Task: estimate the r²SCAN+D3(BJ) result for the BaIrSnGe(1 0 0) surface (P4/nmm, tetragonal) (10.5 Å film).
Answer: density of states within about 0.2 eV of the Fermi level 0.430 states/eV per atom

Task: estimate the rev-vdW-DF2 result for the (100) surface of Hf3Zr2Mn (Cmmm) (7.3 Å film).
Answer: density of states within about 0.2 eV of the Fermi level 1.551 states/eV per atom

Task: estimate the SG4 result for the (11-20) surface of Y2RhZn6 (P-3m1) (11.1 Å film).
Answer: density of states within about 0.2 eV of the Fermi level 0.625 states/eV per atom

Task: estimate the HSEsol result for the (10-10) surface of NbMoCo4 (P-3m1) (8.1 Å film).
Answer: density of states within about 0.2 eV of the Fermi level 0.345 states/eV per atom and spin polarisation near the Fermi level 24.93 %

Task: estimate the DFT (PBEsol) result for the Fe2Co3Pt5(1 1 0) surface (P4/mmm, tetragonal) (7.6 Å film).
Answer: density of states within about 0.2 eV of the Fermi level 1.187 states/eV per atom, spin polarisation near the Fermi level -54.06 % and largest spin moment on one atom 3.143 μB

Task: estimate the vdW-DF3-opt1 result for the (10-10) surface of PdAu3Cu2In3 (P-62m) (13.2 Å film) (remark: doubtful).
Answer: density of states within about 0.2 eV of the Fermi level 0.323 states/eV per atom

Q: What does BEEF-vdW give for Mg3Zn2Sn (P4/mmm)?
A: The density of states within about 0.2 eV of the Fermi level is 0.383 states/eV per atom.

Task: estimate the vdW-DF2 result for the Sc4Au2AgGa(11-20) surface (R-3m, rhombohedral) (7.1 Å film).
Answer: density of states within about 0.2 eV of the Fermi level 0.977 states/eV per atom

Q: What does TM give for Nb4V2Mo3 (P-3m1)?
A: The density of states within about 0.2 eV of the Fermi level is 1.073 states/eV per atom.

Task: estimate the rev-vdW-DF2 result for the BaYZn2Ge2(11-20) surface (P-3m1, trigonal) (4.2 Å film).
Answer: density of states within about 0.2 eV of the Fermi level 0.970 states/eV per atom

Q: What does HISS+SOC give for the La2AlSi(0 1 0) surface (Amm2, orthorhombic) (6.7 Å film)?
A: The density of states within about 0.2 eV of the Fermi level is 0.941 states/eV per atom.

Task: estimate the hybrid DFT (HSE06) result for the (001) surface of Lu5Ir2 (C2/c) (3.5 Å film).
Answer: density of states within about 0.2 eV of the Fermi level 0.820 states/eV per atom